Computed values

| Formula | Symmetry | System | Theory | Remark | Result |
|---|---|---|---|---|---|
| Nb | Im$\bar{3}$m, no. 229 | C$_{i}$ defect, most favorable site, C 6-fold coordinated to Nb, μ_C referenced to CH$_4$ consumed and H$_2$ formed | r2SCAN+rVV10 on rescaled r2SCAN geometries | the same calculation in r2SCAN missed its lab check on heats of solution | E$_{sol}$ (no ZPE) 0.16 eV; solution energy with zero-point vibrational energy (ZPVE) evaluated at the r2SCAN level -0.40 eV |
| amorphous SiO$_2$ film surface with an areal OH density of 4.1/nm² | - | tricarbonyl(2,3-dimethylbutadiene)ruthenium adsorbed on a full inhibitor layer of butylphosphonic acid (bound by BuPO3H2 + OH* → PC4H10O3* + H2O; 3.4 per nm²), supercell area 1.45 nm², p$_{gas}$ = 10 Pa | transition-state theory on ωB97M-V//r2SCAN+rVV10 | not checked against measurements; one patch of a glass that a learned potential made; the slab has a lower form; with estimated vibrations | log10 of the equilibrium fractional coverage by the intact molecule at 250 °C, ignoring reactions -8.4 |
| hydroxyl-terminated α-Al$_2$O$_3$(0001) at a bridging OH coverage of 15.3 nm⁻² | - | C atom (bonded to H, 2 C and Mg; one of 5 alike) of intact adsorbed MgCp2, adsorption density 0.73 nm⁻² | PBEsol ΔSCF on r2SCAN+rVV10 geometries | its lab check passed, but had no case like this; partly dissociated, with a bond stretched by over 18% | carbon 1s ionisation energy referred to the adsorbate-free surface's vacuum level after calibration against a single measured line 287.92 eV |
| one Co atom on free-standing single-layer h-BN from which one hexagonal ring of six atoms is removed | - | - | RPBE on r2SCAN+rVV10 geometries | the same calculation in r2SCAN+rVV10 missed its lab check | maximum binding energy over all sites, relative to the free atom (positive = bound) 4.32 eV; lowest-energy-site energy with respect to an adatom on the pristine monolayer -4.32 eV |
| gas-phase dissociative electron attachment e⁻ + GaCl2(OtBu) → GaCl(OtBu) + Cl⁻ | - | - | B2GP-PLYP-D3(BJ)//ωB97X-D3(BJ) | not checked against measurements | reaction threshold energy from thermochemistry at 0 K 0.67 eV |
| clean (110) facet of rutile-structured TiO$_2$ | - | etch step *Ti + *OH + HBr(g) → *Ti-Br + H2O(g) (HBr turning OH into H2O; once the site has reacted with 1 HBr), simulation cell with a 1.15 nm² cross-section parallel to the surface | r2SCAN+rVV10 | not checked against measurements; sensitive to the slab's thickness | overall reaction energy, separated reactants to separated products 0.76 eV; ΔE$_{rxn}$ (separated reactants → separated products, most favourable site found) 0.34 eV; E(adsorbed products) − E(separated reactants) -1.21 eV |
| the reaction COH* → OH* + C* on Co/Si-terminated CoSi(100) | - | - | harmonic transition-state theory on rev-vdW-DF2 | this method missed its lab check on barriers; the surface itself rearranges | common logarithm of the rate constant of the back reaction in s⁻¹ per site, at 300 °C and unit coverages 0.5 |
| periodic (110) heterostructure of alternating B1-phase MgO and BeO layers | - | repeat unit of 7 + 1 cation layers, cell fully relaxed in Pm symmetry | r2SCAN+rVV10 | not checked against measurements | mean Mg–X distance (X = bonded atom) 2.090 Å; minimum bond length around Mg 2.024 Å; Mg effective coordination number 5.9; maximum Mg displacement from the ideal position 0.12 Å; mean Be–X distance (X = bonded atom) 1.585 Å; minimum bond length around Be 1.575 Å |
| gaseous AlMe2(NHtBu)⁺ | - | doublet, cation of: (tert-butylamido)dimethylaluminium | ωB97X-D3(BJ) | - | zero-point energy 5.697 eV |
| antiparallel-stacked heterobilayer of ZrS$_2$ atop GaSe with the stacking sequence AbbA AcB | - | stacking listed bottom to top, anions in uppercase, layers strained to a common in-plane lattice constant | HSE06-D3(BJ) on r2SCAN+rVV10 geometries | not checked against measurements; sensitive to the layer spacing, which this method didn't relax | ΔE$_{stack}$ w.r.t. AbbA BaC 93.03 meV per unit cell |
| monoclinic HfO2 | P21/c | Au on Hf's site, charge 0, spin 1/2, about C1 symmetry, nucleus: Hf with 7 O at 2.04 to 2.26 Å, 2.1 Å from the atom with the most spin | r2SCAN on HSE06 geometries | this charge is never the stable one; the isotropic part lacks core polarization | Hf-177 isotropic HFCC -20.0 MHz; b(¹⁷⁷Hf) in A∥ = a + 2b -0.81 MHz |
| Al(CH$_3$CH(CH$_2$)CH$_3$)2F(ads) on aluminum/cobalt-terminated CoAl(110) | - | - | rev-vdW-DF2 | this method missed its lab check; some starts fell apart, so it may be short-lived | adsorption energy E$_{ads}$ (negative = bound) -1.99 eV; reaction energy to form it from solid aluminum and gaseous CH$_4$, HF and H$_2$ 1.80 eV |
| a 6-atom Co cluster on TiN(111), with a full layer of O in the places of the next N | - | lowest heaped or upright form | r2SCAN+rVV10 | an idealized termination | shortest Co-Co distance in the cluster 2.24 Å; distance to the nearest surface O atom 1.93 Å; Bader charge transfer from the cluster to the support (positive when the cluster loses electrons) 2.36 e; sum of the Hirshfeld spin moments of the cluster atoms 12.8 μB; cluster/support interaction energy with the isolated cluster kept at its adsorbed geometry (positive for attraction) 6.17 eV |
| N/m-ZrO$_2$($\bar{1}$11), hydroxylated, 4.5 bridging OH nm⁻² | - | 0.75/nm² coverage | HSE06-D3//r2SCAN+rVV10 | not checked against measurements | adsorption energy (negative if bound) -1.62 eV; E$_{ads}$ (vs. ½ N$_2$) 3.29 eV |
| interstitial O in amorphous In-Ga-Zn oxide (In:Ga:Zn = 4:1:1) | - | at a site where it rests at charge 0 as a peroxide ion, with O bonded to In at 2.12 Å, Ga at 2.18 Å, and O bonded to Zn at 1.97 Å, In at 2.12 Å, Fermi level at the conduction band minimum, against ½O2 | HSE06 (relaxed in HSE06) | a learned potential made the glass; not checked against measurements, and a related check on crystals missed; one site in one model; includes a lasting rearrangement of the glass; the glass itself moved as HSE06 relaxed it | energy of formation for charge state 0 1.12 eV; energy of formation for charge state -2 -1.26 eV |
| the gas-phase ion-pair formation e⁻ + FeI → Fe⁺ + I⁻ + e⁻ | - | - | ωB97M-V//ωB97X-D3(BJ) | not checked against measurements; a ground state's spin is unsure | reaction threshold energy from thermochemistry at 0 K 7.08 eV |
| 4H-SiC | P6$_3$mc, no. 186 | Te$_{C}$ defect, 1×10²⁰ cm⁻³ neutral defects on carbon k sites in 4H, averaged over crystal directions | PBEsol (partly with r2SCAN force constants) + T-matrix and Boltzmann transport | the same calculation in r2SCAN missed its lab check; from a small supercell, whose images affect the defect strongly | κ$_{ph}$ at T = 200 K 175 W/(m·K); κ$_{ph}$ at T = 400 K 99.9 W/(m·K); κ$_{ph}$ at T = 600 K 73.8 W/(m·K) |
| Pt in place of one Al atom 5.8 Å below the Al-terminated RuAl(100) surface | - | - | RPBE on rescaled rev-vdW-DF2 geometries | the same calculation in rev-vdW-DF2 missed its lab check on pure metals | reaction energy ΔE for host + Pt(s) → Pt-substituted host + Al(s) 1.78 eV |
| wurtzite AlN | P63mc | interstitial H next to interstitial N, charge -1, spin 1/2, about Cs symmetry, nucleus: Al with 5 N at 1.93 to 2.00 Å, 1.93 Å from the atom with the most spin | r2SCAN on HSE06 geometries | this charge is never the stable one | ²⁷Al quadrupolar coupling constant -3.45 MHz; site spin magnetisation (Voronoi-cell integration) 0.014 electrons |
| amorphous In-Ga-Zn oxide (In:Ga:Zn = 4:2:3) | - | In atom (bonded to 6 O; 2.65 Å from the defect) at an O vacancy (charge +2; the missing O was bonded to 2 In, 1 Ga and 1 Zn; nearest metals Zn at 2.0 Å, In at 2.2 Å, Ga at 2.3 Å, In at 2.6 Å and Zn at 3.1 Å) | r²SCAN | not checked against measurements; a learned potential made the glass; without the cell's charged background, about 0.2 eV higher per unit of positive charge; with the core hole its sign may differ | initial-state contribution to the In 1s binding energy shift from the average over In atoms in the defect-free film 0.42 eV; initial-state In 1s core-level shift (CLS) from the same atom's binding energy in the pristine structure 0.19 eV |
| RuCp2 adsorbed on bare GaN(10-10) | - | not dissociated, surface concentration 1.01E14 cm-2 | r2SCAN+rVV10 | not checked against measurements; partly dissociated, with a bond stretched by over 18% | adsorption energy (negative if bound) -1.70 eV |
| heavily arsenic-doped 3C-SiC (F-43m, doping concentration 1.8×10²¹ cm⁻³, 3.7% C-site substitution) | - | periodic neutral impurities, r2SCAN lattice of the undoped host, spin-orbit coupling neglected | LAK on r2SCAN geometries | not checked against measurements | doping shift ΔE$_v$ of the lowest-energy component of the split VB edge -0.504 eV; lowest-sublevel spectral weight of the split valence band edge E$_v$ 17 %; change in energy with doping of the next-to-lowest level arising from valence band edge splitting 0.131 eV; VBM spectral weight (second split component from the bottom) 81 % |
| Ti(CH$_3$)Cl$_2$ on the Si-terminated C49-TiSi$_2$(021) surface (a < c < b) | - | - | optB88-vdW//rev-vdW-DF2 | the same calculation in rev-vdW-DF2 missed its lab check; the surface itself rearranges | reaction energy to form it from solid titanium and gaseous CH$_4$, HCl and H$_2$ -3.50 eV |
| gas-phase reaction Hf(NMe2)4 → Hf(NMe2)3 + NMe2 | - | - | a collision-limit estimate on PBE0-D3(BJ) | not checked against measurements | upper-limit estimate of log10(k$_∞$ / s⁻¹) at T = 200 °C -21.9; upper-limit estimate of log10(k$_∞$ / s⁻¹) at T = 300 °C -14.7; upper-limit estimate of log10(k$_∞$ / s⁻¹) at T = 400 °C -9.6 |